crystal, system, method, remark, total electron-impact ionization cross section at 50 eV [Å²], total electron-impact ionization cross section at 70 eV [Å²], total electron-impact ionization cross section at 100 eV [Å²], total electron-impact ionization cross section at 200 eV [Å²], total electron-impact ionization cross section at 500 eV [Å²], total electron-impact ionization cross section at 1000 eV [Å²]
gaseous Ga(NEtMe)3, name: tris(ethylmethylamido)gallium, binary-encounter-Bethe (BEB) theory on G0W0 levels//ωB97X-D3(BJ), not checked against measurements, 35.9, 38.0, 37.0, 29.5, 17.5, 10.7
gaseous Hf(OiPr), name: isopropoxohafnium, binary-encounter-Bethe (BEB) theory on G0W0 levels//ωB97X-D3(BJ), not checked against measurements, 17.0, 17.2, 16.4, 12.7, 7.33, 4.42
gaseous Ir(thd), "name: (2,2,6,6-tetramethyl-3,5-heptanedionato)iridium", binary-encounter-Bethe (BEB) theory on G0W0 levels//ωB97X-D3(BJ), not checked against measurements, 41.0, 43.0, 41.7, 33.0, 19.4, 11.8
gaseous Mg(NH2), name: amidomagnesium, binary-encounter-Bethe (BEB) theory on G0W0 levels//ωB97X-D3(BJ), not checked against measurements, 6.71, 6.59, 6.07, 4.49, 2.51, 1.49
gaseous BH(NMe2), name: (dimethylamido)hydridoboron, binary-encounter-Bethe (BEB) theory on G0W0 levels//ωB97X-D3(BJ), not checked against measurements, 10.2, 10.7, 10.4, 8.13, 4.74, 2.86
gaseous RuCpEt, name: (cyclopentadienyl)(ethyl)ruthenium, binary-encounter-Bethe (BEB) theory on G0W0 levels//ωB97X-D3(BJ), not checked against measurements, 26.0, 26.9, 25.9, 20.3, 11.9, 7.16
gaseous Fe(chd)(CO)3, "name: tricarbonyl(1,3-cyclohexadiene)iron", binary-encounter-Bethe (BEB) theory on Hartree-Fock orbitals with an ωB97M-V threshold, not checked against measurements; its ionization threshold is unsure, 20.4, 22.7, 23.2, 19.7, 12.2, 7.61
gaseous Cr(CO)4(NMe3), name: tetracarbonyl(trimethylamine)chromium, binary-encounter-Bethe (BEB) theory on Hartree-Fock orbitals with an ωB97M-V threshold, not checked against measurements; its ionization threshold is unsure, 20.8, 23.3, 23.8, 20.3, 12.6, 7.82